DFT results

ordered Ba0.5Sr0.5FI (P2_1/m), O dopant on a F site (O_F) (next to 1 Ba, 2 F and 2 Sr), 1 of 8 replaced by SevenNet-l3i5 (machine-learned potential) => substitution energy E_sub 3.15 eV
AuCu3OS(11-20) surface (R3m), film 13.1 angstroms in thickness by PBE => mean nearest-neighbour distance 1.984 angstrom, film thickness t from the outermost nuclear positions 10.75 angstrom, shortest interatomic distance 1.875 angstrom
ordered Ge0.5Si0.5O2(001) surface (P2_1), film 21.1 angstroms in thickness by PBEsol => γ_surf 1.58 J/m2
ordered Al0.5In0.5P (P-4m2) by PBEsol => m_e* 0.33 m₀